Calculations on the reaction B2H6(g) → BH3* + BH3(g) (dissociative adsorption; one BH3 stays on the Ga atom) at the two atoms of one dimer (bare Si and bare Ga) on otherwise hydrogen-terminated Si(001) 2x1 surface (2.36 nm² simulation cell) with r2SCAN+rVV10 (remark: the saddle covers only part of the step) yield a R(B-Ga) in the transition-state geometry, new bond of 2.43 Å, a transition-state interatomic distance of the B–B bond broken in the reaction of 1.87 Å, a transition-state interatomic distance of the B–H bond broken in the reaction, smaller of two values of 1.33 Å, a TS bond length of the longer of the two B–H bonds that are cleaved of 1.69 Å and a lower bound on ν_imag at the transition state of 336 cm-1.